Calculated properties

formula & system & theory & remark & net s spin on the atom (in its PAW sphere) [electrons] & net p spin on the atom (in its PAW sphere) [electrons] & net d spin on the atom (in its PAW sphere) [electrons] \\
\hline
amorphous InGaZnO4 of low density (4.75 g/cm³) & Zn atom (neighbours O at 1.85, 1.88 and 1.89 Å; nearest metal Zn at 2.73 Å; 2.55 Å from the defect) at an O vacancy holding two H (charge +1; as H2; the missing O was bonded to 1 Ga and 2 Zn; nearest metals Ga at 1.8 Å, Zn at 2.6 Å, Zn at 2.8 Å, In at 3.1 Å and Ga at 3.7 Å) & LAK on r2SCAN geometries & a learned potential made the glass; the structure isn't a minimum in HSE06; this form is never the stable one in HSE06 & -0.002 & 0.002 & 0.009 \\
amorphous In-Ga-Zn-O (In:Ga:Zn = 1:3:2) & In atom (neighbours O at 2.04, 2.09, 2.10, 2.19 and 2.28 Å; nearest metal Ga at 3.10 Å; 5.02 Å from the defect) at an O vacancy holding one H (charge 0; as H on metal; the missing O was bonded to 3 Ga; nearest metals Ga at 1.8 Å, Ga at 1.8 Å, Ga at 2.0 Å, Ga at 3.5 Å and Zn at 3.5 Å) & DFT-r2SCAN & a learned potential made the glass; it may ionize in a larger cell; this form is never the stable one in HSE06 & 0.007 & 0.003 & 0.001 \\